stishovite (SiO2) by SevenNet-l3i5 (machine-learned potential) => total-energy difference E − E_I-4m2 168.6 meV per atom
PbGa (R-3m) by optB86b-vdW (remark: doubtful) => total-energy difference E − E_I-4m2 -70.16 meV per atom
rock-salt AlSb (Fm-3m) by WC (remark: doubtful) => total-energy difference E − E_I-4m2 -35.14 meV per atom
GeSb2S4 (R3m) by DFT-LDA (remark: doubtful: it includes the strain energy of another functional's geometry) => total-energy difference E − E_I-4m2 -50.10 meV per atom
quartz-type GeO2 by GGA-PBE => total-energy difference E − E_I-4m2 -4.75 meV per atom
SnGe (P6_3mc) by GGA-PBEsol (remark: doubtful: it includes the strain energy of another functional's geometry) => total-energy difference E − E_I-4m2 -56.02 meV per atom
SiGe (P6_3/mmc) by r²SCAN (remark: doubtful: it includes the strain energy of another functional's geometry) => total-energy difference E − E_I-4m2 23.62 meV per atom
SiGa (Fm-3m) by GGA-PBE (remark: doubtful: it includes the strain energy of another functional's geometry) => total-energy difference E − E_I-4m2 45.17 meV per atom
SnSi2 (Fm-3m) by LAK (remark: doubtful: it includes the strain energy of another functional's geometry) => total-energy difference E − E_I-4m2 922.0 meV per atom
TiVO4 (Pmn2_1) by PET-OMat-S (machine-learned potential) => total-energy difference E − E_I-4m2 -4.59 meV per atom